Simulation summary

## near-interfacial In_i defect in an a-HfO2/a-InGaZn4O7 stack, 6.8 Å into the amorphous InGaZn4O7 from interface 1, bonded to 5 O at charge +3
HISS results
remark: one site in one model; shallow levels aren't counted; includes a wider rearrangement of the stack; the defect moves or rebonds away from this site
most stable charge state over the full EF range of the a-InGaZn4O7 bandgap: 3 e